{"formula": "InTlCu2Te4", "sg": "C2", "xc": "CAM-B3LYP", "calculated bandgap energy [eV]": 2.66}
{"formula": "K2NiF4-type Ca2SiO4", "case": "Mo_Si center, 1/5 substitution", "xc": "r2SCAN meta-GGA", "unit-cell parameter a [Å]": 3.644, "c lattice constant [Å]": 11.70, "mean distance between the dopant and its 6 nearest neighbours [Å]": 1.976, "change in average atomic volume [%]": 4.890}
{"formula": "Pt3RhRu4(110) slab", "sg": "P4mm", "case": "d_slab = 9.5 Å", "xc": "DFT-LDA", "workfunction [eV]": 5.28}
{"formula": "RuBC", "sg": "Amm2", "xc": "DFT (PBEsol)", "Debye temperature from elastic wave velocities [K]": 743.8}
{"formula": "Si2Se", "case": "Si_Se^× center in a sheet, 24-atom supercell", "xc": "r2SCAN meta-GGA", "electron affinity χ [eV]": 4.63}
{"formula": "PtGeTe(001) slab", "sg": "P213", "case": "d_slab = 9.4 Å", "xc": "DFT (PBEsol)", "calculated bandgap energy [eV]": 0.00}
{"formula": "V6MoFe", "sg": "Pm-3", "case": "neutral V-on-Mo antisite, 32-atom cell, from the pure elements", "xc": "SevenNet-0 (machine-learned potential)", "formation enthalpy [eV]": 0.25}
{"formula": "V3SrO8(110) slab", "sg": "C2/m", "case": "d_slab = 14.0 Å", "xc": "SOGGA", "net magnetization [Bohr magnetons per atom]": 0.08}
{"formula": "Fe4Mn3", "sg": "Fmm2", "xc": "DFT (PBEsol)", "density of states N(E) averaged over approximately E_F ± 0.4 eV [states/eV per atom]": 1.340, "DOS spin polarization near E_F [%]": 40.44, "maximum atom-resolved spin moment [μ_B]": 2.196}
{"formula": "ordered Zr0.5Ti0.5Si2(010) slab", "sg": "P-1", "case": "d_slab = 15.1 Å", "xc": "HSEsol", "remark": "doubtful: it includes the strain energy of another functional's geometry", "E_surf [J/m2]": 1.94}
{"formula": "Sn4VS3Se7", "sg": "P3m1", "xc": "rVV10", "unit-cell parameter a [Å]": 3.817, "c lattice constant [Å]": 29.57}
{"formula": "beta-SO3", "case": "Pt_S center, 12.5% Pt doping", "xc": "vdW-DF-cx", "net magnetic moment of the simulation cell (spin only) [μ_B]": 2.002, "maximum atom-resolved spin moment [μ_B]": 0.596}
{"formula": "Al3ZnSc3Si2(10-10) slab", "sg": "P-62m", "case": "d_slab = 11.6 Å", "xc": "HISS", "density of states N(E) averaged over approximately E_F ± 0.2 eV [states/eV per atom]": 0.224}
{"formula": "In3Au4Pd2", "case": "(001) surface slab, slab thickness of about 8 Å, indexed in the ordered cell, In atoms nearest the surface replaced with Ag", "xc": "DFT (PBEsol)", "average nearest-neighbor distance [Å]": 2.703, "thickness between the outermost atoms [Å]": 6.934, "nearest-neighbor distance between a substituted site and the rest of the film [Å]": 2.752}
{"formula": "VTa2HfC3", "sg": "R3m", "case": "Hf_V^× center, 28-atom supercell", "xc": "DFT (PBEsol)", "density of states N(E) averaged over approximately E_F ± 0.4 eV [states/eV per atom]": 0.548}
{"formula": "Al2Ta3C", "sg": "P4132", "case": "Rh_Ta center, 1/12 substitution", "xc": "GAM", "calculated HOMO-LUMO gap [eV]": 0.000}
{"formula": "HfRh6Sn", "sg": "P4/mmm", "case": "Bi substituting for Sn, 1 in 4", "xc": "BEEF-vdW", "density of states N(E) averaged over approximately E_F ± 0.4 eV [states/eV per atom]": 0.881}
{"formula": "W3RhB3", "sg": "Cmcm", "case": "neutral W vacancy (4-fold site), 42-atom cell", "xc": "DFT (PBEsol)", "density of states N(E) averaged over approximately E_F ± 0.4 eV [states/eV per atom]": 0.407}
{"formula": "TaW6", "sg": "R-3", "case": "(10-10) surface, 6.8 Å film", "xc": "DFT (PBEsol)", "workfunction [eV]": 4.60}
{"formula": "MgK2GeS4(100) slab", "sg": "C2", "case": "d_slab = 3.5 Å", "xc": "HSE06 hybrid DFT", "calculated bandgap energy [eV]": 3.21}
{"formula": "Al2CuSe4(101) slab", "sg": "I-42m", "case": "d_slab = 14.3 Å", "xc": "DFT-LDA", "remark": "doubtful: it includes the strain energy of another functional's geometry", "E_surf [J/m2]": 0.79}
{"formula": "ZnAu2Pt", "sg": "P4mm", "case": "Mg_Zn center, 1/8 substitution", "xc": "DFT-LDA", "density of states N(E) averaged over approximately E_F ± 0.4 eV [states/eV per atom]": 0.309}
{"formula": "NbZrCN", "sg": "P3m1", "case": "Pb_Zr center (site 3 of 3), 1/12 substitution", "xc": "SevenNet-0 (machine-learned potential)", "substitutional energy [eV]": 5.72}
{"formula": "ZnCu2Mg4(0001) slab", "sg": "R-3m", "case": "d_slab = 21.1 Å", "xc": "HSEsol", "density of states N(E) averaged over approximately E_F ± 0.2 eV [states/eV per atom]": 0.290}